* Ru2Ge3 (space group C2/c): r²SCAN (remark: doubtful: the gap is so narrow that the bands may be inverted) average electron effective mass 1.03 m_0
* AlRbAsH (space group P63mc, No. 186), fixed RbAlPH cell: PBEsol average electron effective mass 0.45 m_0
* SnF4 (space group C2/c, No. 15): LDA average electron effective mass 0.50 m_0
* NaBiAg2Cl6 (space group R3), at 6 GPa: r²SCAN+rVV10 average electron effective mass 1.02 m_0
* C2HgN2Se2 (space group P21/c, No. 14), -1% strain applied along the [010] axis: r²SCAN+D3(BJ) average electron effective mass 1.04 m_0
* C2H6Zn (space group P21/c, No. 14), at 2 GPa: r²SCAN+rVV10 average electron effective mass 1.39 m_0
* LuCaNaH6 (space group P-6, No. 174), under biaxial strain of +1.6% in the (11-20) plane: optB86b-vdW average electron effective mass 1.09 m_0
* Al2Mg2S2Se3 (space group P-3m1, No. 164): HSE06+D3(BJ) average electron effective mass 0.37 m_0
* C7H8P2O2 (space group P-1, No. 2): LDA (remark: doubtful) average electron effective mass 1.04 m_0
* C16H6Cl2N4 (space group P21/c, No. 14), at 1.5 GPa: r²SCAN+D3(BJ) average electron effective mass 1.99 m_0
* SrO (space group P63/mmc, No. 194), under biaxial strain of -1% in the (11-20) plane: LDA (remark: doubtful) average electron effective mass 0.69 m_0 [observed: unstrained SrO (Fm-3m): electron mass = 0.77 m_e (polaron, Hall mobility)]
* TaAlCa2O6 (space group Fm-3m, No. 225): PBEsol average electron effective mass 0.73 m_0
* CClN (space group Pmmn, No. 59), at 3 GPa: rVV10 average electron effective mass 0.76 m_0
* Be2Zn5S5Se2 (space group R3m): r²SCAN average electron effective mass 0.21 m_0
* BiSbO4 (space group I41/amd, No. 141), fixed BiVO4 cell: r²SCAN (remark: doubtful: two programs disagree under PBEsol) average electron effective mass 0.84 m_0
* CaB2Se4 (space group I4/m): MS2 average electron effective mass 0.92 m_0